DFT results

amorphous Ga-Zn oxide (Ga:Zn = 5:1), Ga atom (neighbours O at 1.89, 1.93, 1.94, 1.99 and 2.06 Å; nearest metal Zn at 2.69 Å; 3.8 Å from the defect) at an O vacancy (charge +1; the missing O was bonded to 3 Ga; nearest metals Ga at 1.6 Å, Ga at 1.7 Å, Ga at 2.6 Å, Ga at 3.3 Å and Ga at 3.4 Å); DFT-r2SCAN (remark: not checked against measurements; a learned potential made the glass; the structure isn't a minimum in HSE06; this method's Ga and In couplings were 30 to 70% too small in two measured radicals; the isotropic part lacks core polarization; this form is never the stable one in HSE06); Ga-69 isotropic HFCC: -11.9 MHz; smallest-magnitude principal component of the ⁶⁹Ga HFC tensor: -11.5 MHz; intermediate-magnitude principal value of the ⁶⁹Ga hyperfine tensor: -12.0 MHz; largest-magnitude principal value of the ⁶⁹Ga hyperfine tensor: -12.2 MHz
180° domain wall on (010) in polar orthorhombic (Pca21) Hf0.5Zr0.5O2, with the tetragonal pattern kept and the polar layers in register, cations ordered in planes that alternate along c, at +1% biaxial strain across the polar axis; HSE06 on r²SCAN+rVV10 geometries (remark: not checked against measurements); wall energy: 273.7 mJ/m²; barrier for rigid one-step wall motion, O staying in its cation tetrahedron: 60.9 mJ/m²
hydroxylated (-111) face of monoclinic-phase HfO2 bearing 2.3 terminal and 2.3 bridging OH groups per square nanometer, F atom (bonded to S; one of 5 alike) of intact adsorbed SF6, coverage 0.76 × 10¹⁴ cm⁻²; PBEsol ΔSCF on r²SCAN+rVV10 geometries (remark: its lab check passed, but had no case like this; less sure, as electrons probably drifted into a level that the hole pulls down); F 1s core ionization energy (relative to the vacuum level of the surface with no adsorbate, calibrated using one experimental peak): 693.87 eV
α-cristobalite SiO2(101) with 4.9 Q³ silanols/nm², adsorbed product of the step O-WF5* + NH3 → O-WF4(NH2)* + HF (earlier: WF6 binds at O-H and loses F as HF), coverage 0.61 × 10¹⁴ cm⁻²; r²SCAN on r²SCAN+rVV10 geometries (remark: the product may have lower forms); vacuum level (VL) shift due to the adsorbate, referenced to the adsorbate-free surface: 0.22 eV
Si on S's site in free-standing monolayer 2H-WS2; r²SCAN+rVV10 (remark: a lower bound, as the guest's own compounds aren't counted; not checked against measurements); ΔEf, neutral charge state, W-rich, Si supplied by diamond-cubic Si: 2.87 eV; ΔEf, neutral charge state, S-rich, Si supplied by diamond-cubic Si: 4.15 eV
Al2O3 on As-terminated In0.5Ga0.5As(001), O atom (bonded to 3 Al at 1.79 to 1.85 Å; 4.1 Å into the amorphous Al2O3 from the interface) in a stack; r²SCAN ΔSCF on HSE06 geometries (remark: atoms' shifts narrowly missed their lab check; one small model of the interface; the alloy is an ordered stand-in); O 1s core-level shift with respect to the mean binding energy in the a-Al2O3 interior: 0.19 eV
diamond cubic Si (Fd-3m), Ti_i, charge +1, spin 3/2, about Td symmetry, nucleus: Ti with 10 Si at 2.47 to 2.77 Å, part of the defect and with the most spin; PBEsol on HSE06 geometries (remark: transition-metal guests' couplings missed their lab check; much of the isotropic part may be the PAW potential's error; the orbital term is left out, and may be large); A_iso(⁴⁷Ti): 7.92 MHz
the reaction TiF4* + SiI3* → TiF3* + SiFI3* on Si-terminated C54-TiSi2(111); r²SCAN+rVV10//rev-vdW-DF2 (remark: this method puts whole depositions too far uphill); reaction energy for separately adsorbed reactants and products: 0.40 eV
an isolated pair of neutral N and Mo atoms, lowest electronic state found, head-on collision, by centre-of-mass energy; scalar-relativistic ωB97M-V (remark: not checked against measurements); classical turning point at 1 eV: 1.269 Å; classical turning point at 3 eV: 1.232 Å; classical turning point at 10 eV: 1.142 Å; classical turning point at 30 eV: 1.005 Å; classical turning point at 100 eV: 0.816 Å; classical turning point at 300 eV: 0.627 Å
the reaction CCCC* → 2 C2* on Al/Sc-terminated Al3Sc(111); harmonic transition-state theory on RPBE//rev-vdW-DF2; log10 of the forward rate constant in s⁻¹ at 200 °C: 1.6; log10 of the forward rate constant in s⁻¹ at 300 °C: 3.6; log10 of the forward rate constant in s⁻¹ at 400 °C: 5.0
single V atom on freestanding graphene with an alternating N/O-substituted divacancy of 4 rim atoms; r²SCAN+rVV10 (remark: not checked against measurements; leaving the opening costs more); energy barrier for passing through the monolayer from the landing site: 0.11 eV
polar o-HfO2 with 6.25% of the cations replaced by Sc and 1.56% of the O sites left vacant as compensation, (001) film, -3% epitaxial strain, one Hf30Sc2O63 SQS supercell; DFT-r2SCAN (remark: not checked against measurements); unit-cell dimension a: 5.083 Å; b-axis length: 4.879 Å; cell parameter c: 5.172 Å
Mo-O scission by HOAc (aqueous, MoO3 modeled as the cluster MoO2(OH)-OMoO2OH), 3 additional explicit H₂O, etchant at 1 mol L⁻¹, path starting with binding of the new group at the metal center; PBE0-D3(BJ)/SMD//B3LYP-D4 (remark: this method missed its lab check; rough, as its top isn't a saddle; B3LYP-D4 and ωB97M-V disagree, so the saddle may be misplaced; the metal has fewer neighbors than in many solids, so may react far more easily than its film; the metal may hold too few waters; ωB97M-V's barriers on metals are below measured ones; forms with a further bridge, which can be much lower, were left out); Gibbs free energy of activation ΔG‡ at 25 °C for the greatest climb from the reactants or any previously reached minimum: 37.2 kJ/mol; log10 of the per-bond transition state theory rate in s⁻¹ at 25 °C in 1 M etchant: 6.3
ordered Sc0.125Al0.875N (Cm), Ag_Sc, chemically ordered alloy; r²SCAN with HSE06 band edges (remark: less sure for a partly filled d or f shell; the host's gap may be too narrow); transition level ε(+/0) measured from the VBM: 1.53 eV; transition level ε(+/0) measured down from the CBM: 3.81 eV
Pt(111) (clean surface), reaction HfCl4 → HfCl3* + Cl* at a full inhibitor layer of acetylacetone (enol) (bound by Hacac → C5H7O2* + ½ H2; 2.4 per nm²), less one molecule per cell,, 1.67 nm² surface unit cell, gas-phase pressure of 10 Pa; transition-state theory on rev-vdW-DF2//r²SCAN+rVV10 (remark: not checked against measurements; from a constrained structure, not a true saddle; with estimated vibrations); Arrhenius activation energy at 250 °C, relative to the adsorbed state: 0.36 eV; log10 of the forward rate constant from the adsorbed state (s⁻¹) at 250 °C: 9.6; common logarithm of the rate coefficient for the reverse process (per second) at 250 °C: 12.3; log10(r_fwd / s⁻¹) per site at 250 °C, reverse reaction neglected: 4.1
gaseous AlMe(tBu), name: (tert-butyl)(methyl)aluminium; ωB97M-V without VV10//ωB97X-D3(BJ) (remark: not checked against measurements); mean static electronic polarisability: 16.1 Å^3